Y24Al7OsO48 [Cm] by r²SCAN → formation enthalpy -3.63 eV per atom
GdTe3 [Cmcm] by optB86b-vdW → theoretical density 7.44 g/cm^3, energy relative to competing phases -14 meV/atom, DOS(EF) 0.26 per eV per atom
Ba3IrIn (10-2) surface [P21/c] by the study of adsorption in HSE06 (starting from r2SCAN's structures) → energy of oxygen adsorption with the Heyd–Scuseria–Ernzerhof (HSE06) functional -1.94 eV, energy of carbon adsorption with the Heyd–Scuseria–Ernzerhof (HSE06) functional 2.42 eV, HSE06 adsorption energy of C relative to that of O 4.357 eV
spinel Y2CdSe4 (111) surface by r²SCAN → specific surface energy 0.64 J m-2